Computed values

As measured, Ca2SnO4 (Pbam) has a band gap of 5.05 eV. According to G0W0 with the Bethe-Salpeter equation (from r2SCAN), Ca2SnO4 [Pbam] has a calculated optical gap by G0W0 and the Bethe-Salpeter equation of 4.83 eV, an energy of the lowest direct exciton by G0W0 and the Bethe-Salpeter equation of 4.86 eV and a calculated binding energy of the exciton that the optical gap counts of 0.35 eV.
Experiment gives Ir3Si5 (P21/c) a band gap of 1.2 eV (direct, optical). According to G0W0 with the Wannier-Mott model (from r2SCAN), Ir3Si5 [P21/c] (remark: with the binding by the Wannier-Mott model) has a calculated optical gap by G0W0 and the Bethe-Salpeter equation of 1.28 eV and an energy of the lowest direct exciton by G0W0 and the Bethe-Salpeter equation of 1.31 eV.
At the G0W0 with the Bethe-Salpeter equation (from r2SCAN) level, LiAlMo2O8 [P-1] shows a calculated optical gap by G0W0 and the Bethe-Salpeter equation of 4.11 eV, an energy of the lowest direct exciton by G0W0 and the Bethe-Salpeter equation of 4.14 eV and a calculated binding energy of the exciton that the optical gap counts of 1.96 eV.
According to G0W0 with the Wannier-Mott model (from r2SCAN), BaInAlTe4 [I222] (remark: estimated for the indirect exciton, with the direct one at 2.47 eV, and with the binding by the Wannier-Mott model) has a calculated optical gap by G0W0 and the Bethe-Salpeter equation of 2.26 eV.
Experiment gives B4C (R-3m) a band gap of 2.09 eV (boron carbide, exact stoichiometry not stated; later revised value). At the G0W0 with the Wannier-Mott model (from r2SCAN) level, B4C [Cm] (remark: estimated for the indirect exciton, with the direct one at 4.27 eV, and with the binding by the Wannier-Mott model) shows a calculated optical gap by G0W0 and the Bethe-Salpeter equation of 3.92 eV.
In the lab, AgInO2 (R-3m) shows a band gap of 1.9 eV (α, delafossite). At the G0W0 with the Wannier-Mott model (from r2SCAN) level, delafossite silver indium oxide [R-3m] (remark: estimated for the indirect exciton, with the direct one at 2.59 eV, and with the binding by the Wannier-Mott model) shows a calculated optical gap by G0W0 and the Bethe-Salpeter equation of 1.70 eV.
Experiment gives InBO3 (R-3c) a band gap of 5.3 eV (calcite type, powder). At the G0W0 with the Bethe-Salpeter equation (from r2SCAN) level, calcite-type InBO3 [R-3c] (remark: estimated for the indirect exciton, with the direct one at 5.60 eV) shows a calculated optical gap by G0W0 and the Bethe-Salpeter equation of 5.12 eV.
According to G0W0 with the Bethe-Salpeter equation (from r2SCAN), triclinic magnesium disulfate (MgS2O7) [P-1] has a calculated optical gap by G0W0 and the Bethe-Salpeter equation of 8.24 eV, an energy of the lowest direct exciton by G0W0 and the Bethe-Salpeter equation of 8.24 eV and a calculated binding energy of the exciton that the optical gap counts of 1.87 eV.
According to G0W0 with the Bethe-Salpeter equation (from r2SCAN), hexagonal BaSn3O4 (barium tin oxide) [P-62c] has a calculated optical gap by G0W0 and the Bethe-Salpeter equation of 2.85 eV, an energy of the lowest direct exciton by G0W0 and the Bethe-Salpeter equation of 2.85 eV and a calculated binding energy of the exciton that the optical gap counts of 0.20 eV.
At the G0W0 with the Wannier-Mott model (from r2SCAN) level, monoclinic HgZn2Te3 (mercury zinc telluride) [Cc] (remark: with the binding by the Wannier-Mott model) shows a calculated optical gap by G0W0 and the Bethe-Salpeter equation of 1.55 eV and an energy of the lowest direct exciton by G0W0 and the Bethe-Salpeter equation of 1.55 eV.
At the G0W0 with the Bethe-Salpeter equation (from r2SCAN) level, scheelite-type zirconium orthogermanate (remark: estimated for the indirect exciton, with the direct one at 5.77 eV) shows a calculated optical gap by G0W0 and the Bethe-Salpeter equation of 5.63 eV.
According to G0W0 with the Bethe-Salpeter equation (from r2SCAN), cubic Mg3ZnS4 (magnesium zinc sulfide) [P-43m] has a calculated optical gap by G0W0 and the Bethe-Salpeter equation of 4.77 eV, an energy of the lowest direct exciton by G0W0 and the Bethe-Salpeter equation of 4.77 eV and a calculated binding energy of the exciton that the optical gap counts of 0.23 eV.